Calculations on aluminum (111) surface, bare before adsorption, with 7.3 × 10¹⁴ Cl atoms/cm² adsorbed (surface unit cell of 0.83 nm²) with r²SCAN+rVV10 (remark: a rebuilt layer, which a real surface needn't reach; from a provisional projection) yield an average ICOHP of the Cl-Al bonds for added Cl coordinated to 2 Al of -3.93 eV and a ⟨ICOBI⟩(Cl–Al), added Cl, CN_Al = 2 of 0.49.
With r²SCAN+rVV10, we obtain for AlN(10-10), with one NH2 on each top Al and one H on each top N, after adsorbing 8.6 HCl per nm² (surface unit cell of 0.93 nm²) (remark: from a provisional projection) an average ICOHP of the Cl-Al bonds for added Cl coordinated to 1 Al of -7.00 eV and a ⟨ICOBI⟩(Cl–Al), added Cl, CN_Al = 1 of 0.79.